{"formula": "TaTi5C4Si2", "sg": "P-3m1, No. 164", "case": "neutral Ti vacancy defect (Vac_Ti) (site 3 of 3), vs. pure elements, 48 atoms/cell", "xc": "DFT-r2SCAN", "formation energy [eV]": 7.82}
{"formula": "PdNi2InSb", "sg": "P3m1, No. 156", "case": "neutral In vacancy defect (Vac_In), calculated in a cell of 30 atoms", "xc": "optB86b-vdW", "density of states within about 0.4 eV of the Fermi level [states/eV per atom]": 0.599}
{"formula": "Lu2TiO5(001)", "sg": "Cmcm, No. 63", "case": "10.3 Å thick", "xc": "DFT-PBEsol", "surface energy [J/m2]": 1.44}
{"formula": "BaPb2F5I", "sg": "P4/nmm, No. 129", "xc": "DFT-PBEsol", "volume [Å³/atom]": 19.7}
{"formula": "HfNb2Al4", "sg": "I4/mmm", "xc": "DFT (LDA)", "density of states within about 0.4 eV of the Fermi level [states/eV per atom]": 0.441}
{"formula": "VSe2", "sg": "P6_3/mmc, No. 194", "xc": "r2SCAN+D3(BJ)-ATM", "density of states within about 0.4 eV of the Fermi level [states/eV per atom]": 0.491, "spin polarisation near the Fermi level [%]": 44.16, "largest spin moment on one atom [μB]": 1.226}
{"formula": "CaCuBi(10-10)", "sg": "P6_3mc, No. 186", "case": "15.9 Å thick", "xc": "DFT-PBEsol", "mean distance to the nearest neighbour [Å]": 2.762, "distance between the film's outermost nuclei [Å]": 14.78, "shortest distance between two atoms [Å]": 2.575}
{"formula": "ScMo2Al2In2", "sg": "Imm2, No. 44", "xc": "SCAN", "remark": "doubtful: it includes the strain energy of another functional's geometry", "formation energy [eV/atom]": -0.22}
{"formula": "Ti2ZnN", "sg": "P63/mmc", "xc": "r2SCAN+rVV10", "density of states within about 0.4 eV of the Fermi level [states/eV per atom]": 0.492}
{"formula": "Ba4BiP", "sg": "P4/mmm, No. 123", "case": "neutral Bi on the Ba site (Bi_Ba), calculated in a cell of 24 atoms", "xc": "HISS", "density of states within about 0.4 eV of the Fermi level [states/eV per atom]": 0.408}
{"formula": "hcp Cd", "sg": "P6_3/mmc, No. 194", "xc": "DFT-r2SCAN", "density of states within about 0.4 eV of the Fermi level [states/eV per atom]": 0.252}
{"formula": "AuCu5Ga2", "sg": "I4/mmm, No. 139", "case": "neutral Au on the Cu site (Au_Cu) (next to 2 Au, 6 Cu and 4 Ga), calculated in a cell of 32 atoms", "xc": "DFT-r2SCAN", "mean outward shift of the defect site's first shell of neighbours [Å]": 0.064, "largest shift of a host atom [Å]": 0.108}
{"formula": "SrCuCrAs2(100)", "sg": "I-4m2, No. 119", "case": "8.0 Å thick", "xc": "DFT-r2SCAN", "density of states within about 0.2 eV of the Fermi level [states/eV per atom]": 0.333, "spin polarisation near the Fermi level [%]": 99.99, "largest spin moment on one atom [μB]": 3.391}
{"formula": "LaSc3Lu4S12", "sg": "Pm, No. 6", "xc": "DFT-r2SCAN", "density [g/cm³]": 5.082, "mean distance to the nearest neighbour [Å]": 2.606, "lattice constant a [Å]": 6.457, "lattice constant b [Å]": 9.830, "lattice constant c [Å]": 6.994, "β of the conventional cell [°]": 90.23}
{"formula": "WCoPt2", "sg": "Cmcm, No. 63", "xc": "DFT-r2SCAN", "mean distance from Pt to its 12 nearest neighbours [Å]": 2.732}
{"formula": "Sc3S4", "sg": "Cmmm, No. 65", "xc": "DFT-r2SCAN", "lattice constant a [Å]": 7.412, "lattice constant b [Å]": 10.26, "lattice constant c [Å]": 3.684}
{"formula": "Zr3Ti4N7", "sg": "R-3m, No. 166", "case": "substitutional C on the N site (C_N) (site 4 of 4), doped with 14.3% carbon", "xc": "WC", "density of states within about 0.4 eV of the Fermi level [states/eV per atom]": 0.368}
{"formula": "Li3SbS4", "sg": "I-42m", "case": "P substituting for Sb, 1 in 8", "xc": "r2SCAN+rVV10", "substitution energy [eV]": -0.57}
{"formula": "AlGaTeSe4", "sg": "I-4, No. 82", "xc": "DFT-r2SCAN", "bulk modulus [GPa]": 22}
{"formula": "Ba3Ti2MnO9", "sg": "P-3m1, No. 164", "xc": "LDA+U", "net magnetic moment [μB/atom]": 0.20}
{"formula": "AlS", "sg": "C2/m, No. 12", "xc": "HSE06+D3(BJ)", "calculated band gap [eV]": 2.07}
{"formula": "ZrPd2Zn2(100)", "sg": "P4/mbm, No. 127", "case": "11.0 Å thick", "xc": "r2SCAN+SOC", "density of states within about 0.2 eV of the Fermi level [states/eV per atom]": 0.671}
{"formula": "Ag3Cd2BiO6", "sg": "C2/m", "case": "(010) surface, 10.1 Å film", "xc": "DFT-r2SCAN", "electron affinity [eV]": 4.97}
{"formula": "NaLiTe", "sg": "Pnma", "xc": "DFT-HSE06", "formation energy [eV/atom]": -1.13}